Calculated properties

Crystal & Symmetry & Functional & Calculated band gap [eV] & experimental value \\
\hline
tetragonal CdSiP2 & I-42d & HSE06 & 2.01 & band gap 2.2 eV (chalcopyrite, 298 K) \\
orthorhombic indium molybdenum oxide (In2MoO5) & Immm & r²SCAN+U & 0.00 & - \\
monoclinic VO2F & C2/m & r²SCANh & 2.84 & - \\
tetragonal strontium vanadium oxide (Sr4VO6) & I4/mmm & HSE06 & 1.46 & - \\
orthorhombic yttrium technetium oxide (Y3TcO7) & C2221 & HSE06 & 1.96 & - \\
orthorhombic NiPd2 intermetallic & Immm & PBEsol & 0.00 & - \\
trigonal AgTaSb2Te6 & P-3m1 & r²SCAN+rVV10 & 0.00 & - \\
GeRuSiO6 & P-31m & r²SCAN & 0.53 & - \\
BeGaAsTe & R3m & HSE06 & 1.69 & - \\
ilmenite NaBiO3 & R-3 & G0W0 with spin-orbit coupling & 3.03 & band gap 2.6 eV \\
monoclinic SbBSeS3 & P21/c & r²SCAN+rVV10 & 1.46 & - \\
GaTi2TaO8 & Pc & r²SCANh & 4.38 & - \\
Zr2Zn2Sn & P63/mmc & r²SCAN & 0.00 & - \\
rhombohedral RbBaNiIrO6 & R-3m & HSE06 & 1.88 & - \\
triclinic Tl4Sb4TeS7 & P1 & G0W0 with spin-orbit coupling & 0.90 & - \\
monoclinic strontium lanthanum tungsten nitride (Sr3LaWN5) & P21/c & r²SCAN & 2.12 & - \\